1. Al2SSe2 (I4_1md): rev-vdW-DF2 (remark: doubtful: it includes the strain energy of another functional's geometry) energy of formation -0.94 eV per atom
2. HfRhPdSn (F-43m): DFT-LDA energy of formation -0.75 eV per atom
3. MgZn4S3Te2 (Cm): r2SCAN+D3(BJ) (remark: doubtful: it includes the strain energy of another functional's geometry) energy of formation -0.91 eV per atom
4. PdCuSbO (P4/nmm): DFT (PBEsol) energy of formation -0.31 eV per atom
5. Cd3ZnSeTe3 (R3m): PET-OMAD-S (machine-learned potential) energy of formation -0.42 eV per atom
6. LaSc2NS2 (P-3m1): mBEEF energy of formation -1.96 eV per atom
7. Cd4SSe3 (Cm): DFT (r2SCAN) energy of formation -0.77 eV per atom
8. Ti2Rh4SiGe (Cmmm): hybrid DFT (HSE06) energy of formation -1.09 eV per atom
9. Pd5SnSi (P4/mmm): DFT-LDA energy of formation -0.65 eV per atom
10. MgCd3SeTe3 (Pm): DFT-LDA (remark: doubtful: it includes the strain energy of another functional's geometry) energy of formation -0.50 eV per atom
11. Mn2As7P (P1): DFT (PBEsol) energy of formation -0.15 eV per atom
12. Ba2Sb2S5 (P2_1/c): DFT (PBEsol) energy of formation -1.16 eV per atom
13. CsVSe3 (C222_1): DFT-LDA energy of formation -0.99 eV per atom
14. Mg3TiIr4 (P4/mmm): BEEF-vdW energy of formation -0.56 eV per atom
15. Na2LiSb (F-43m): MACE-MPA-0+D3(BJ) (machine-learned potential) energy of formation -0.52 eV per atom
16. SrIn2H2 (P-3m1): DFT (r2SCAN) energy of formation -0.38 eV per atom
17. Zr3SeS5 (R3): optB88-vdW energy of formation -1.79 eV per atom
18. Ta2Mo4C3N3 (P3m1): DFT (PBEsol) energy of formation -0.48 eV per atom
19. SrPtSi2 (R-3m): DFT (PBEsol) energy of formation -0.78 eV per atom
20. Lu2ScCo3C6 (C2): r2SCAN+rVV10 energy of formation -0.43 eV per atom
21. Bi2Ti4O11 (C2/m): hybrid DFT (HSE06) energy of formation -2.61 eV per atom
22. TiHf2 (Cmmm): optB88-vdW (remark: doubtful: it includes the strain energy of another functional's geometry) energy of formation 0.13 eV per atom
23. Ca2PdCu (Fm-3m): PET-OMat-S (machine-learned potential) energy of formation -0.38 eV per atom
24. Mg3ZnSi2O8 (Cm): hybrid DFT (HSE06) energy of formation -2.52 eV per atom
25. Ba3GeSn2O9 (P-3m1): mBEEF (remark: doubtful: it includes the strain energy of another functional's geometry) energy of formation -2.41 eV per atom
26. MgHgO2 (C2/c): AM05 energy of formation -1.54 eV per atom
27. Cs2SnTeO6 (R3): r2SCAN+D3(BJ) (remark: doubtful: it includes the strain energy of another functional's geometry) energy of formation -1.64 eV per atom
28. Ag4HfTe3S (Cm): DFT (PBEsol) energy of formation -0.32 eV per atom
29. FeRuRhGe (F-43m): vdW-DF2 energy of formation -0.06 eV per atom
30. CaMgZnAl (F-43m): DFT (PBEsol) energy of formation -0.15 eV per atom
31. SrLaPt2Zn2 (P-3m1): DFT-LDA energy of formation -0.76 eV per atom
32. Sn2CP4 (Aea2): hybrid DFT (HSE06) (remark: doubtful: it includes the strain energy of another functional's geometry) energy of formation 0.43 eV per atom